DFT results

Crystal & Space group & System & Theory & Remark & Result \\
\hline
SrCa2LaRu & P4/mmm & - & r²SCAN & - & electronic DOS in a window of about ±0.4 eV centered on the Fermi energy 0.862 states/eV per atom \\
CaCu11Si & P-1 & neutral H interstitial, 26-atom cell & HISS & - & electronic DOS in a window of about ±0.4 eV centered on the Fermi energy 0.217 states/eV per atom \\
Ba3Ga2Al3 & P6_3/mmc & point defect La_Ba (14-fold site), 1 out of 12 & PBEsol & - & electronic DOS in a window of about ±0.4 eV centered on the Fermi energy 0.469 states/eV per atom \\
Mg3Sc4Cu & P4/mmm & neutral point defect Mg_Sc (13-fold site), simulation box of 32 atoms & PBEsol & - & electronic DOS in a window of about ±0.4 eV centered on the Fermi energy 1.011 states/eV per atom \\
La2Au4GaSi3 & P-4m2 & - & r²SCAN & - & electronic DOS in a window of about ±0.4 eV centered on the Fermi energy 0.338 states/eV per atom \\
VTeSe4 & P-1 & - & LDA & - & electronic DOS in a window of about ±0.4 eV centered on the Fermi energy 0.426 states/eV per atom \\
TaSnSe2 & P63/mmc & - & HSE06 & doubtful & electronic DOS in a window of about ±0.4 eV centered on the Fermi energy 0.326 states/eV per atom \\
TiMnCu4Ga2 & P4/mmm & point defect Ag_Ti, 1 out of 4 & r2SCAN+rVV10 & - & electronic DOS in a window of about ±0.4 eV centered on the Fermi energy 0.357 states/eV per atom; degree of spin polarisation around E_F -0.78 %; net spin magnetic moment per cell 16.45 μB; largest single-site spin moment (m_max) 3.941 μB \\
TaCo3Al2 & P4/mmm & - & LDA & - & electronic DOS in a window of about ±0.4 eV centered on the Fermi energy 0.590 states/eV per atom \\
ordered Ta0.5Nb0.5C & R3m & neutral point defect V_Nb, simulation box of 28 atoms & optB88-vdW & - & electronic DOS in a window of about ±0.4 eV centered on the Fermi energy 0.271 states/eV per atom \\
MnB2 & P6/mmm & Br substituting for B, 1 in 16 & WC & - & electronic DOS in a window of about ±0.4 eV centered on the Fermi energy 0.450 states/eV per atom; degree of spin polarisation around E_F -11.05 %; net spin magnetic moment per cell 2.619 μB; largest single-site spin moment (m_max) 2.643 μB \\
V5P3 & P63/mcm & - & LDA & - & electronic DOS in a window of about ±0.4 eV centered on the Fermi energy 0.915 states/eV per atom \\